DFT results

transition-state theory on r²SCAN+rVV10 gives the reaction SiH4(g) → SiH3* + H* (dissociative adsorption; SiH3 goes to the C atom and H to the Si atom) at two bonded surface atoms (bare Si and bare C) on otherwise H-passivated 4H-SiC(11-20) (1.07 nm² supercell) (remark: this method missed its lab check on barriers) a log10 of the reaction rate per free site in s⁻¹ from the gas at 1 Torr and 1100 °C of 3.0, a log10 of the reaction rate per free site in s⁻¹ from the gas at 1 Torr and 1350 °C of 3.0 and a log10 of the reaction rate per free site in s⁻¹ from the gas at 1 Torr and 1600 °C of 3.0.

DFT (PBEsol) gives cubic MgAg2In (space group Fm-3m, No. 225) (remark: not checked against measurements; the lattice has imaginary phonons at 295 K in one or more functionals) a Sharvin conductance per unit area through the (001) plane of 0.635 ×10¹⁵ S/m², a Sharvin conductance per unit area through the (110) plane of 0.624 ×10¹⁵ S/m², a Sharvin conductance per unit area through the (111) plane of 0.648 ×10¹⁵ S/m² and a mean ballistic G/A, averaged over all planes of 0.634 ×10¹⁵ S/m².

scalar-relativistic r²SCAN gives an isolated pair of neutral Sc and Re atoms (lowest electronic state found, head-on collision, by centre-of-mass energy) (remark: not checked against measurements; lacks spin-orbit coupling, which matters here) an apsis of the collision at 1 eV of 1.665 Å, an apsis of the collision at 3 eV of 1.593 Å, an apsis of the collision at 10 eV of 1.457 Å, an apsis of the collision at 30 eV of 1.280 Å and an apsis of the collision at 100 eV of 1.052 Å.

r²SCAN+rVV10 on r²SCAN geometries gives an interstitial Ga atom in borosilicate glass with a B:Si ratio of 4:15 (total charge +1, E_F halfway between the band edges, sample mean over cells with the metal at each cell's lowest-energy site) (remark: not checked against measurements; the glass is a bond-switching model) an E_sol vs. bulk Ga of 0.94 eV and a solution energy relative to an isolated Ga atom of -2.09 eV.

RPBE at r²SCAN's lattice predicts that the (C_Si + Li_i) complex in α-quartz SiO2 (charge -1, C1 symmetry, local vibrational mode: the highest of 3, mainly a stretch of O-C) (remark: its lab check passed, but had no case like this) has a harm. freq. of 1252 cm⁻¹.

RPBE//r²SCAN+rVV10 predicts that the etch reaction CoCl2(s) + 2 HI(g) → CoI2(g) + 2 HCl(g) of CoCl2 in its bulk form (space group R-3m) (remark: only r2SCAN+rVV10 has a lab check's verdict) has an energy change of the overall reaction per etched atom of 0.33 eV.

r²SCAN+rVV10 predicts that a slab model of the monoclinic Hf0.5Zr0.5O2 (001) surface (P21/c, free-standing, 4 cation layers) (Hf and Zr ordered on alternating planes, unpassivated) (remark: not checked against measurements) has an interplanar spacing of cation planes 1 and 2, indexed from the surface with the higher vacuum energy level of 2.656 Å, an interplanar spacing of cation planes 2 and 3, indexed from the surface with the higher vacuum energy level of 2.656 Å and an interplanar spacing of cation planes 3 and 4, indexed from the surface with the higher vacuum energy level of 2.653 Å.

r²SCAN-D4//PBE0-D3(BJ) gives the gas-phase reaction AlH3(NMe3) + NH3 → AlH2(NH2)(NMe3) + H2 (remark: not checked against measurements; the barrier from the reactants' complex may be much higher) an enthalpy of activation at 298 K (one step, relative to separated reactants) of 53.6 kJ/mol.

DFT (r2SCAN) predicts that (La, Mo) co-doped monoclinic HfO2 (P21/c) with 12.5% La and 6.25% Mo on the cation sites (cell and ions relaxed to zero stress, single Hf26La4Mo2O64 SQS cell) (remark: not checked against measurements; the monoclinic phase is strongly distorted) has a shortest edge length of the pseudo-cubic unit cell of 5.146 Å, an intermediate pseudocubic lattice parameter of 5.209 Å and a longest pseudocubic lattice parameter of 5.497 Å.

ωB97M-V//ωB97X-D3(BJ) gives the Cl⁻ + HfH dissociation channel of isolated HfHCl⁻ (remark: not checked against measurements) a D(0 K) of 2.55 eV.

transition-state theory on rev-vdW-DF2//r²SCAN+rVV10 predicts that the reaction Cl* + H* → HCl(g) (recombinative desorption; both atoms leave one Si atom) with both atoms from the first of two neighbouring top atoms that aren't dimerised (SiH-Cl and SiH-H) on otherwise H-terminated 1 ML Si on Ge(001)-(2×1) (2.56 nm² supercell) (remark: r2SCAN+rVV10 missed its lab check on barriers) has a log k (base 10, s⁻¹), 300 °C of -7.1, a log k (base 10, s⁻¹), 400 °C of -4.0 and a log k (base 10, s⁻¹), 500 °C of -1.7.

DFT (r2SCAN) gives an O atom (neighbours Zn at 1.90 Å (which has 4 O), Zn at 1.95 Å (4 O), Zn at 1.97 Å (4 O), Zn at 2.10 Å (4 O); 3.32 Å from the defect) at an O vacancy holding one H (charge 0; as H on metal; the missing O was bonded to 4 Zn; nearest metals Zn at 1.5 Å, Zn at 2.3 Å, Zn at 2.9 Å, Zn at 3.1 Å and Zn at 3.2 Å) in amorphous In-Ga-Zn-O (In:Ga:Zn = 1:1:4) (remark: a learned potential made the glass; it may ionize in a larger cell; this form is never the stable one in HSE06) a spin-up minus spin-down s-electron count in the atomic PAW sphere of 0.005 electrons and a n_p↑ − n_p↓ within the atomic PAW sphere of 0.031 electrons.

rev-vdW-DF2 gives HN(CH3)2* on Si-terminated TiSi(210) (cell axes b < c < a) (remark: this method missed its lab check on binding energies) a Gibbs adsorption energy within the harmonic approximation at 200 °C and 10 Pa of -0.11 eV, a Gibbs adsorption energy within the harmonic approximation at 300 °C and 10 Pa of 0.15 eV and a Gibbs adsorption energy within the harmonic approximation at 400 °C and 10 Pa of 0.40 eV.

LDA on r²SCAN+rVV10 geometries gives a Pca2_1 Hf0.5Zr0.5O2(111) ferroelectric capacitor with Rh(111) electrodes under short-circuit boundary conditions (6 cation layers thick, ordered alloy, fcc Rh strained to match the film, abrupt interfaces, single domain, polarization relative to cubic fluorite) (remark: not checked against measurements) an internal electric field along the film normal (positive along the polarization) of 0.6 MV/cm.

PW6B95-D3(BJ)//ωB97X-D3(BJ) gives gas-phase ligand exchange between CoCl2 and AlH3 to form CoHCl and AlH2Cl (remark: not checked against measurements) an enthalpy of reaction at 298 K of -6.1 kJ/mol.

DFT (r2SCAN) gives an O atom (bonded to 1 In and 3 Zn at 1.99 to 2.11 Å) in amorphous In-Ga-Zn-O (In:Ga:Zn = 5:1:6) (pristine structure from quench run 4) (remark: such values missed their lab check; a learned potential made the glass) an oxygen-17 quadrupolar coupling C_Q of -2.45 MHz and a η_Q of 0.35.